Simulation summary

1. NaZnF4 (sodium zinc fluoride) (space group P21/c): r2SCAN shifted to the HSE06 gap n∞ 1.97, optical dielectric constant 3.90, refractive index n (λ = 589 nm) 2.61, long-wavelength birefringence 0.265, Δn(589 nm) 0.544, direct absorption onset at α = 1 μm⁻¹ 1.98 eV
2. C10H22N2O (space group C2/c): r2SCAN+rVV10 shifted to the HSE06 gap n∞ 1.60, optical dielectric constant 2.57, refractive index n (λ = 589 nm) 1.62, long-wavelength birefringence 0.012, Δn(589 nm) 0.013, Abbe no. 65
3. K3LaEr2S6 (potassium lanthanum erbium sulfide) (space group C2/m): r2SCAN+rVV10 shifted to the HSE06 gap n∞ 2.15, optical dielectric constant 4.61, refractive index n (λ = 589 nm) 2.24, long-wavelength birefringence 0.104, Δn(589 nm) 0.130, Abbe no. 16
4. PmO(OH) (space group P21/m): r2SCAN shifted to the HSE06 gap n∞ 1.86, optical dielectric constant 3.45, refractive index n (λ = 589 nm) 1.89, long-wavelength birefringence 0.055, Δn(589 nm) 0.057, Abbe no. 45
5. La2MoO6 (lanthanum molybdenum oxide) (space group I-42m): r2SCAN shifted to the HSE06 gap n∞ 1.99, optical dielectric constant 3.96, refractive index n (λ = 589 nm) 2.03, long-wavelength birefringence 0.029, Δn(589 nm) 0.032, Abbe no. 32
6. AgMgZnF6 (silver magnesium zinc fluoride) (space group C2/c): r2SCAN shifted to the HSE06 gap n∞ 1.64, optical dielectric constant 2.69, refractive index n (λ = 589 nm) 1.73, long-wavelength birefringence 0.074, Δn(589 nm) 0.096, Abbe no. 5.2
7. Hg4NiF10 (mercury nickel fluoride) (space group C2/m): r2SCAN+U shifted to the HSE06 gap n∞ 1.77, optical dielectric constant 3.12, refractive index n (λ = 589 nm) 1.81, long-wavelength birefringence 0.047, Δn(589 nm) 0.046, direct absorption onset at α = 1 μm⁻¹ 3.23 eV
8. CsBiMgI6 (cesium bismuth magnesium iodide) (space group P312): r2SCAN shifted to the HSE06 gap with spin–orbit coupling n∞ 2.14, optical dielectric constant 4.60, refractive index n (λ = 589 nm) 2.42, long-wavelength birefringence 0.085, Δn(589 nm) 0.176, direct absorption onset at α = 1 μm⁻¹ 2.52 eV
9. TlFe2S3 (thallium iron sulfide) (space group P21/m): r2SCAN shifted to the HSE06 gap n∞ 2.68, optical dielectric constant 7.17, refractive index n (λ = 589 nm) 3.08, long-wavelength birefringence 0.396, Δn(589 nm) 0.570, direct absorption onset at α = 1 μm⁻¹ 2.41 eV
10. Cs2PbZnBr6 (cesium lead zinc bromide) (space group Fm-3m): r2SCAN+rVV10 shifted to the HSE06 gap n∞ 2.03, optical dielectric constant 4.12, refractive index n (λ = 589 nm) 2.13, Abbe no. 12, direct absorption onset at α = 1 μm⁻¹ 3.43 eV, theoretical absorption threshold measured from the band-gap energy 0.85 eV
11. LiPmTe2 (lithium promethium telluride) (space group R-3m): r2SCAN+rVV10 shifted to the HSE06 gap n∞ 2.79, optical dielectric constant 7.76, refractive index n (λ = 589 nm) 3.22, long-wavelength birefringence 0.118, Δn(589 nm) 0.223, direct absorption onset at α = 1 μm⁻¹ 2.65 eV
12. C12H11Br2CuN3 (space group P21): r2SCAN+rVV10 shifted to the HSE06 gap n∞ 1.85, optical dielectric constant 3.43, refractive index n (λ = 589 nm) 1.91, long-wavelength birefringence 0.369, Δn(589 nm) 0.425, direct absorption onset at α = 1 μm⁻¹ 3.04 eV